First-principles data

CeMgSi2Te6 (R3)
functional: r²SCAN
ΔH_f: -0.66 eV/atom

Mn2YRaO5 (P222_1, No. 17)
functional: r²SCAN
ΔH_f: -2.61 eV/atom